formula	symmetry	case	functional	remark	result
CoCl* on Al/Co-terminated CoAl(110) with Co* preadsorbed at 17.6 nm⁻²	-	slab cell with a surface area of 0.91 nm²	rev-vdW-DF2	an adsorbed state may be short-lived	Bader charge on the adsorbate (net) -0.28 e; ΔΦ_ads 0.00 eV; upper end of the adsorbate's harmonic vibrational spectrum 304 cm⁻¹
GaF3(01-12) at its fivefold site	-	ligand transfer F* + AlCl(CH3)2 → Cl* + AlF(CH3)2, which hands Cl to a top Ga atom (originally bonded to 5 F; already with 1 Cl in place of as many F), 2.01 nm² cell	rev-vdW-DF2//r2SCAN+rVV10	not checked against measurements; other bonds change too; the ligand ends on another atom	ΔEr from isolated reactants to desorbed products -0.64 eV
rutile GeO2 (P42/mnm) with Nb on 2.08% of the Ge sites (7.5×10²⁰ cm⁻³)	-	periodic array of neutral dopants, at the undoped r2SCAN lattice, no spin-orbit coupling	r²SCAN	not checked against measurements; other states lie between the host-like edges	computed dopant-induced band-gap change ΔEg between host-derived band edges 0.115 eV
a-Ga-Zn-O (cation ratio Ga:Zn = 1:2)	-	Ga atom (bonded to 4 O; to 5 O without the defect; 2.51 Å from the defect) at an O vacancy with one H 2.8 Å away (charge -1; as H on metal; the missing O was bonded to 3 Ga; the metals nearest to the vacant site are Ga at 1.5 Å, Ga at 1.6 Å, Ga at 2.5 Å, Zn at 3.3 Å and Zn at 3.7 Å)	r²SCAN	not checked against measurements; a learned potential made the glass; metals trap two of the electrons, and in HSE06 such forms are almost never as stable as charge +1; without the cell's charged background, about 0.2 eV higher per unit of positive charge; with the core hole its sign may differ	initial-state Ga 1s core-level binding energy shift relative to the Ga average in the defect-free film 0.43 eV; defect-induced initial-state shift in the Ga 1s binding energy of the same atom -0.01 eV
alpha-Al2O3	R-3c, rhombohedral	Hf_Al-Ca_Al pair, charge +2, spin 1, about C1 symmetry, nucleus: Ca with 6 O at 2.06 to 2.38 Å, part of the defect, 4.13 Å from the atom with the most spin	HSE	the isotropic part lacks core polarization	principal ⁴³Ca hyperfine coupling smallest in magnitude -9.63 MHz; principal ⁴³Ca hyperfine coupling of middle magnitude -12.4 MHz; principal ⁴³Ca hyperfine coupling largest in magnitude -16.2 MHz
alpha-CaF2	-	Vac_F-O_F pair, most favourable atomic arrangement for each defect charge	DD-r2SCAN	not checked against measurements	donor level (1+/0) above Ev 6.35 eV; ∂(ε(+1/0) − E_VBM)/∂P -12 meV/GPa; pressure coefficient of the depth of the (+1/0) charge transition level below the conduction band edge 83 meV/GPa
a-In-Zn-O (cation ratio In:Zn = 2:1)	-	Zn atom (bonded to 5 O at 1.90 to 2.21 Å), defect-free, melt-quenched sample 6	r2SCAN with semicore states	such values missed their lab check; a learned potential made the glass	⁶⁷Zn C_Q 12.9 MHz
isolated Cr adatom at the A-type step (square microfacet) of Ir(111)	-	-	transition-state theory on RPBE with r2SCAN+rVV10's prefactor	the same calculation in r2SCAN+rVV10 missed its lab check on barriers	terrace hopping rate per path at 25 °C 3.9e+09 s⁻¹; terrace hopping rate per path at 100 °C 1.4e+10 s⁻¹; terrace hopping rate per path at 250 °C 6.2e+10 s⁻¹
O(ads) on Mo(321) predosed with O to 13.2 atoms per nm²	-	slab cell with a surface area of 1.67 nm²	optB88-vdW//rev-vdW-DF2	the same calculation in rev-vdW-DF2 missed its lab check on clean surfaces; the layer rearranges into a lower form than its reference; the clean surface's cell may differ in width	adsorption energy relative to that on the clean surface (positive = destabilized) -0.06 eV
amorphous In-Ga-Zn oxide (In:Ga:Zn = 10:1:1)	-	H atom (of a hydroxyl; nearest O at 0.996 and 1.51 Å; its O has Zn at 1.93 Å (which has 5 O), In at 2.08 Å (6 O)) at interstitial H (charge +1; as a hydroxyl; nearest metals In at 2.6 Å, In at 2.6 Å, Zn at 2.7 Å, In at 2.8 Å and In at 3.3 Å)	HSE06 on r2SCAN geometries	such values missed their lab check, which had only other elements; a learned potential made the glass	²H quadrupole coupling constant C_Q 0.192 MHz; quadrupole asymmetry parameter η 0.08
(2×2)-O/Ru(0001) (0.25 ML, hcp hollow)	-	Cl atom (bonded to Nb, and to Ru of the surface; one of 2 alike) of intact adsorbed NbCl5, at a coverage of 0.99/nm²	r2SCAN+rVV10	-	Cl-Nb bond distance 2.47 Å; chlorine–ruthenium bond distance to the surface 2.46 Å; vertical position with respect to the top non-H surface atom prior to adsorption 1.3 Å
SiH2I2* dissociation into SiH2I* and I* on the Si-terminated (112) surface of tetragonal MoSi2 with 19.4 preadsorbed Mo atoms per nm²	-	slab cell with a surface area of 1.24 nm²	RPBE//rev-vdW-DF2	the path may rise further; only an estimate, as no saddle converged; a reactant or product has no intact minimum; further bonds break past the saddle	ETS relative to the gas-phase reactant -0.54 eV
AlN	-	Vac_N-Y_Al pair, charge 0, spin 1/2, about Cs symmetry, nucleus: Al with 3 N at 1.87 to 1.92 Å, 2.93 Å from the atom with the most spin	PBEsol on HSE06 geometries	the isotropic part lacks core polarization	²⁷Al isotropic hyperfine coupling constant 240 MHz; ²⁷Al dipolar hyperfine coupling b (A∥ = a_iso + 2b) 21.4 MHz
bixbyite In2O3	-	Si_i, net charge +4 e	GGA-PBEsol	-	on-site force constant of Si along the softest direction 39.2 eV/Å²; intermediate principal value of the onsite force-constant tensor Φii of the silicon atom 43.3 eV/Å²; on-site IFC of Si (stiffest axis) 46.0 eV/Å²
zinc-blende InP	F-43m	P on In's site next to Si on In's site, in its lowest form at each charge	r²SCAN	the pair may not be bound	relaxation volume ΔV_rel of the +3 charge state, Fermi energy at the valence band edge -24.2 Å³; defect relaxation volume in charge state +3 at EF = E_CBM 16.8 Å³; lower bound over defect orientations of the formation energy change per unit tensile biaxial strain in the (001) plane, charge +3, Fermi level at VBM 85 meV/%; maximum dE_f/dε over defect orientations for biaxial tensile strain in the (001) plane, q = +3, EF at the VBM 111 meV/%; rate of change of the formation energy with uniaxial-stress tensile strain along [110], q = +3, Fermi energy at the valence band edge, lowest value over orientations 42 meV/%; upper limit over orientations of the formation energy vs. tensile strain slope, uniaxial stress along [110], charge +3, Fermi energy at the valence band edge 58 meV/%
cubic C	Fd-3m, cubic	Y_C, charge +2, spin 3/2, about C3v symmetry, nucleus: C with 4 C at 1.52 to 1.54 Å, 3.62 Å from the atom with the most spin, mean of 3 alike	r2SCAN on HSE06 geometries	the ground state is unsure	net unpaired spin inside the atomic Voronoi polyhedron 0.016 electrons